Calculated properties

According to r2SCAN meta-GGA, an O atom (bonded to 2 Ga and 1 Zn; 3.83 Å from the defect) at an O vacancy (charge 0; the missing O was bonded to 2 Ga and 2 Zn; nearest metals Ga at 1.2 Å, Ga at 1.6 Å, Zn at 2.4 Å, Zn at 2.4 Å and Zn at 3.4 Å) in amorphous Ga-Zn oxide (Ga:Zn = 1:1) (remark: such values missed their lab check; a learned potential made the glass) has a quadrupole coupling C_Q of ¹⁷O of 5.24 MHz and a field-gradient asymmetry η of 0.55.
According to r2SCAN+rVV10, Mg-site Ni in Mg3CdTe4 (space group No. 215) (alloy with ordered site occupancies) has a distance from the Ni atom to its nearest neighbour, Te (charge +1) of 2.55 Å, a displacement of the Ni atom from the lattice site (charge +1) of 0.02 Å, a distance from the Ni atom to its nearest neighbour, Te (charge 0) of 2.58 Å, a displacement of the Ni atom from the lattice site (charge 0) of 0.15 Å, a distance from the Ni atom to its nearest neighbour, Te (charge -1) of 2.58 Å and a displacement of the Ni atom from the lattice site (charge -1) of 0.03 Å.
According to PBEsol on HSE06 geometries, the Zn–vacancy complex (Zn_Ga–V_As) in gallium monoarsenide (charge -1, spin 1/2, about Cs symmetry, nucleus: Ga with 4 As at 2.45 to 2.46 Å, 4.14 Å from the atom with the most spin, mean of 2 alike) (remark: this charge is never the stable one; the isotropic part lacks core polarization) has an isotropic ⁶⁹Ga hyperfine coupling a of 157 MHz and an axial ⁶⁹Ga hyperfine coupling b (A∥ = a + 2b) of 5.23 MHz.
At the HSE06 on r2SCAN geometries level, an O atom (of a hydroxyl; neighbours Ga at 1.92 Å (which has 5 O), Zn at 2.04 Å (5 O); H at 0.963 Å; 0.96 Å from the defect) at interstitial H (charge -1; as a hydroxyl; nearest metals Zn at 2.5 Å, Ga at 2.5 Å, Ga at 2.5 Å, Ga at 2.6 Å and Ga at 2.8 Å) in amorphous Ga-Zn oxide (Ga:Zn = 5:1) (remark: such values missed their lab check; a learned potential made the glass; metals trap two of the electrons; includes a lasting rearrangement of the glass) shows a quadrupole coupling C_Q of ¹⁷O of -7.35 MHz and a field-gradient asymmetry η of 0.84.
According to G0W0@ωB97X-D3(BJ)//ωB97X-D3(BJ), gaseous Fe(CO)3(thf) (name: tricarbonyl(tetrahydrofuran)iron) (remark: not checked against measurements) has a binding energy of occupied level 13 (counted from the highest, with levels of like energy grouped) of 13.8 eV, a binding energy of occupied level 14 (counted from the highest, with levels of like energy grouped) of 14.8 eV, a binding energy of occupied level 15 (counted from the highest, with levels of like energy grouped) of 15.0 eV, a binding energy of occupied level 16 (counted from the highest, with levels of like energy grouped) of 15.1 eV, a binding energy of occupied level 17 (counted from the highest, with levels of like energy grouped) of 15.3 eV and a binding energy of occupied level 18 (counted from the highest, with levels of like energy grouped) of 15.6 eV.
According to harmonic transition-state theory on r2SCAN+rVV10//rev-vdW-DF2, the reaction SiH3N(CH3)2* → N(CH3)2* + SiH3* on Ni-terminated δ-Ni2Si(100) (axes b < a < c) precovered with 5.7 CO per nm² (slab cell with a surface area of 1.05 nm²) (remark: the same calculation in rev-vdW-DF2 missed its lab check on clean surfaces' barriers; the layer rearranges into a higher form than its reference, and a lower one may exist; an adsorbed state may be short-lived; it may split as it lands; only an estimate, as no saddle converged; may be too fast, as any rise to the separated fragments isn't counted) has a log10 of the forward rate constant in s⁻¹ (200 °C) of 3.0, a log10 of the forward rate constant in s⁻¹ (300 °C) of 4.6 and a log10 of the forward rate constant in s⁻¹ (400 °C) of 5.7.
According to r2SCAN+rVV10, AsH3 on fluorinated rutile SnO2(110) (4.7 terminal F and 4.7 bridging F per nm²) (non-dissociative adsorption, θ = 0.78 nm⁻²) has a net Bader charge on the adsorbate of 0.21 e and a vacuum level shift on adsorption of -0.67 eV.
According to ωB97M-V without VV10//ωB97X-D3(BJ), gaseous Ti(MeCp)H3 (name: trihydrido(methylcyclopentadienyl)titanium) (remark: not checked against measurements) has a mean static electronic polarizability of 15.8 Å³.
According to r2SCAN+rVV10, the etch step Br2(g) → Br (on 1 S) + Br (on 2 Zn) (Br2 breaking its Br-Br bond) on bare zinc-blende ZnS(110) (1.22 nm² slab cell) (remark: not checked against measurements) has an adsorption energy before reaction (negative if bound) of -0.87 eV and a reaction energy (from the separated reactants to the product) of -0.47 eV.
At the r2SCAN+rVV10 level, the reaction InMe3 → InMe2* + Me* (dissociative adsorption) on 0.25 ML O(hcp)/Ru(0001) in the (2×2) phase (in-plane supercell area 1.01 nm²) (remark: the saddle covers only a later part of the step; the saddle may be that of another motion) shows a Bader charge of the reacting Ru atom at the transition state of 0.07 e, a Bader charge of the reacting O atom at the transition state of -1.08 e, a Bader charge of the reacting In atom at the transition state of 1.35 e and a Bader charge of the reacting C atom at the transition state of -0.35 e.
According to rev-vdW-DF2, an ordered monolayer of the thiol C12H26S (R-SH → RS* + ½ H2, R = dodecyl) on bare WC(0001), ending in W (4.55 molecules per square nanometre, with 1 in the computational cell) (remark: this kind of calculation missed its lab check) has a monolayer thickness (from the uncoated surface's top atom to the molecules', not counting H) of 13.7 Å.
According to r2SCAN meta-GGA, N on Si's site near the interface of pseudomorphic Si0.75Ge0.25 on Si(001) (within Si0.75Ge0.25, 7.9 Å from interface no. 1) (remark: one site in one model; the same calculation in HSE06 missed its lab check) has a transition level above valence band of Si0.75Ge0.25 (0/-1) of 0.35 eV.